DFT results

PBEsol run on silylated α-cristobalite SiO₂(101) (OSiMe3 coverage 2.4 nm⁻², OH coverage 2.4 nm⁻²), band of the symmetric Si-C stretch of CH3 bonded to Si (one mode per cell) at the reacting site after the step O-H* + SiMe3(NMe2) → O-SiMe3* + HNMe2, in-plane cell area of 1.6 nm² (remark: not checked against measurements; one of several forms of this termination; the product may have lower forms; less sure, as it couples to atoms that were held) finished: IIR per cell (E ⊥ surface) = 4.7 km/mol